Simulation summary

self-trapped holes (a peroxide at charge +2) in amorphous In-Ga oxide (In:Ga = 1:5) by r²SCAN (remark: a learned potential made the glass; not checked against measurements, and a related check on crystals missed) → standard deviation over sites at the top of the valence band of the transition level (+2/0) 0.16 eV, standard deviation over sites at the top of the valence band of the transition level above valence band (+2/0) 0.12 eV